According to r²SCAN, trigonal Ca₃ZnS₃Br₂ (space group P3m1) has a volume of 25.8 Å³ per atom. At the r2SCAN+rVV10 level, BaMnS3 (space group P63/mmc) shows a largest atomic moment of 2.88 μB, a magnetisation of 0.00 T and a lead of parallel spins over the best other order of -52.9 meV per magnetic atom. At the r2SCAN+U level, monoclinic Bi₂Mn₃O₉ (bismuth manganese oxide) (space group P2/m) (remark: the magnetic order is undecided) shows a largest atomic moment of 2.65 μB, a magnetisation of 0.47 T and a lead of parallel spins over the best other order of 0.0 meV per magnetic atom. According to r2SCAN+rVV10, K2CaY2Se5 (space group R3m) has a mass that the first step gives off as Se of 45.7 %. According to r²SCAN, orthorhombic Li₂MgH₄ (lithium magnesium hydride) (space group Pbam) has a volume of 9.4 Å³ per atom. According to r2SCAN+U+rVV10, tetragonal MgNiO₂ (magnesium nickel oxide) (space group P4/mmm) has a formation energy of -2.16 eV per atom. According to HSEsol, KAuS2 (space group C2/m) has a formation energy of -0.59 eV per atom. At the HSE level, tetragonal LuOF (space group P4₂/mmc) shows a computed least direct gap of 6.82 eV.